Computed values

Task: estimate the r2SCAN result for the cesium osmium fluoride CsOsF6 (space group R-3m) (remark: doubtful).
Answer: mh* (harmonic average over directions) 8.296 m₀

Task: estimate the r2SCAN result for intermetallic SrGa2 (space group P6/mmm) (+3% uniaxial strain along [1-100]).
Answer: lowest zone-center optical phonon frequency (negative if imaginary) 69.56 cm⁻¹

Task: estimate the TPSS result for intermetallic CsKIn2Pb2 (space group P4mm) (remark: doubtful: the k-mesh, or the interpolation on it, may be too coarse).
Answer: density of states within about 0.2 eV of the Fermi energy 0.215 states/eV per atom

Q: What does PBEsol+DMFT give for Zr2CoNi (space group Amm2) (-1% uniaxial strain along [001])?
A: The maximum long-time d-shell magnetic moment in the paramagnetic phase is 0.099 μ_B, the highest instantaneous on-site magnetic moment of the d electrons is 1.432 μ_B and the quasiparticle mass enhancement 1/Z is 1.117.